According to r2SCAN, Ru3Sc3BP2 (#189) has a main component Vzz of the EFG tensor at Sc of -1.42 ×10²¹ V/m², an EFG asymmetry parameter η at the Sc site of 0.55, a magnitude of the Sc quadrupole coupling constant of 7.54 MHz, a highest ν_NQR(Sc) of 1.56 MHz, a main component Vzz of the EFG tensor at Ru of 5.31 ×10²¹ V/m² and an EFG asymmetry parameter η at the Ru site of 0.70. At the r2SCAN level, Ru2Tb3Ge3 (#63) shows a main component Vzz of the EFG tensor at Ru of -5.72 ×10²¹ V/m², an EFG asymmetry parameter η at the Ru site of 0.49, a magnitude of the Ru quadrupole coupling constant of 63.6 MHz and a highest ν_NQR(Ru) of 18.3 MHz. According to r2SCAN, Ca2Pd3CuSb4 (P-4m2) has a main component Vzz of the EFG tensor at Ca of 0.84 ×10²¹ V/m², an EFG asymmetry parameter η at the Ca site of 0.31, a magnitude of the Ca quadrupole coupling constant of 0.825 MHz, a highest ν_NQR(Ca) of 0.175 MHz, a main component Vzz of the EFG tensor at Cu of -0.27 ×10²¹ V/m² and an EFG asymmetry parameter η at the Cu site of 0.00. At the r²SCAN+rVV10 level, BaAg2GaSe4 (I222) shows a main component Vzz of the EFG tensor at Ga of 1.10 ×10²¹ V/m², an EFG asymmetry parameter η at the Ga site of 0.55, a magnitude of the Ga quadrupole coupling constant of 4.56 MHz, a highest ν_NQR(Ga) of 2.39 MHz, a main component Vzz of the EFG tensor at Se of -25.5 ×10²¹ V/m² and an EFG asymmetry parameter η at the Se site of 0.21. At the r2SCAN level, Sn3Rh6SrSb (#187) shows a main component Vzz of the EFG tensor at Sb of 1.92 ×10²¹ V/m², an EFG asymmetry parameter η at the Sb site of 0.00, a magnitude of the Sb quadrupole coupling constant of 25.2 MHz and a highest ν_NQR(Sb) of 7.56 MHz. According to r2SCAN, holmium hexaboride (#221) has a main component Vzz of the EFG tensor at Ho of 0.00 ×10²¹ V/m², a main component Vzz of the EFG tensor at B of -1.21 ×10²¹ V/m², an EFG asymmetry parameter η at the B site of 0.00, a magnitude of the B quadrupole coupling constant of 1.19 MHz and a highest ν_NQR(B) of 0.593 MHz. According to r2SCAN, PdCa2Sr (#62) has a main component Vzz of the EFG tensor at Sr of -4.32 ×10²¹ V/m², an EFG asymmetry parameter η at the Sr site of 0.55, a magnitude of the Sr quadrupole coupling constant of 31.9 MHz, a highest ν_NQR(Sr) of 5.18 MHz, a main component Vzz of the EFG tensor at Ca of 1.84 ×10²¹ V/m² and an EFG asymmetry parameter η at the Ca site of 0.57. At the r²SCAN+U level, BiCoP2O8 (#164) shows a main component Vzz of the EFG tensor at Bi of -28.1 ×10²¹ V/m², an EFG asymmetry parameter η at the Bi site of 0.00, a magnitude of the Bi quadrupole coupling constant of 287 MHz, a highest ν_NQR(Bi) of 47.8 MHz, a main component Vzz of the EFG tensor at Co of -22.9 ×10²¹ V/m² and an EFG asymmetry parameter η at the Co site of 0.10.